DFT-r2SCAN predicts that interstitial Au in alpha-AlF3 (space group R-3c) (remark: the guest may have taken a host atom's site) has a net atomic charge of Au from Bader analysis, defect charge state -1 of -0.70 e.